Computed values

SbScSe$_2$Te, two-dimensional (2D) nanosheet by GGA-PBEsol (remark: doubtful) → VBM depth below vacuum 4.67 eV